1. Se3Ti (P21/m, #11): r²SCAN+rVV10 m_e* 0.48 mₑ
2. Cl4IRb (C2/c, #15): r²SCAN+rVV10 m_e* 2.58 mₑ
3. As4S2SbTl (Pc, #7): r²SCAN+rVV10 m_e* 0.35 mₑ
4. CdNa2P2Zn (Pmmn, #59): r2SCAN meta-GGA m_e* 0.13 mₑ
5. As2CdSi (P-42c, #112): r2SCAN meta-GGA m_e* 0.25 mₑ
6. AgAsO4Sr (Cmcm, #63): r2SCAN meta-GGA m_e* 0.39 mₑ
7. cotunnite-type Br2Pb (Pnma, #62): r2SCAN meta-GGA m_e* 0.80 mₑ
8. Ag2MgSe2 (P-3m1): r2SCAN meta-GGA m_e* 0.11 mₑ
9. I10NiY6 (P-1, #2): r²SCAN+rVV10 m_e* 0.77 mₑ
10. Ba2O6SnTi (Fm-3m, #225): r2SCAN meta-GGA m_e* 3.56 mₑ
11. CaMgTe2 (R-3m, #166): r²SCAN+rVV10 m_e* 0.39 mₑ
12. Li10Hf2MoN8 (P21): r2SCAN meta-GGA m_e* 3.84 mₑ
13. CsGaTe2 (I-4m2, #119): r²SCAN+rVV10 m_e* 0.20 mₑ
14. CaO6Sn2Sr (R3, #146): r2SCAN meta-GGA m_e* 0.39 mₑ
15. I-Cu2S4W: r2SCAN meta-GGA m_e* 1.20 mₑ
16. Cd3Ge4O12Zn (R3, #146): r2SCAN meta-GGA m_e* 0.24 mₑ
17. scotlandite (O3PbS): r2SCAN meta-GGA m_e* 0.76 mₑ
18. BaBr4In2 (Pmn21, #31): r²SCAN+rVV10 m_e* 0.49 mₑ
19. Cs2TlSbI6 (Fm-3m): r2SCAN meta-GGA m_e* 0.24 mₑ
20. Mn4S3Se (P4/mmm, #123): r²SCAN+rVV10 m_e* 1.55 mₑ
21. scheelite-type O4PbW: r2SCAN meta-GGA m_e* 1.14 mₑ
22. Li5BiO5 (C2/m): r2SCAN meta-GGA m_e* 0.60 mₑ
23. Cl6HfTl2 (Fm-3m, #225): r2SCAN meta-GGA m_e* 2.33 mₑ
24. BrSb3Zn2 (C2/c, #15): r2SCAN meta-GGA m_e* 0.27 mₑ
25. 3R-MoSSe (R3m, #160): r²SCAN+D4 m_e* 0.73 mₑ
26. La2MnPdO6 (R-3): r2SCAN meta-GGA m_e* 0.77 mₑ
27. Ag2YBiS4 (P3m1): DFT (PBE) m_e* 0.22 mₑ
28. Tl2IBr (Pmma): r²SCAN+rVV10 m_e* 0.46 mₑ
29. BiBrI2 (Pnma, #62): r²SCAN+D4 m_e* 0.71 mₑ
30. MgNaSb (Pnma, #62): r²SCAN+rVV10 m_e* 0.53 mₑ
31. SbAsOSe2 (P21/c): r²SCAN+D4 m_e* 0.43 mₑ
32. Ba2FeNbO6 (P4/mmm): r2SCAN meta-GGA m_e* 2.54 mₑ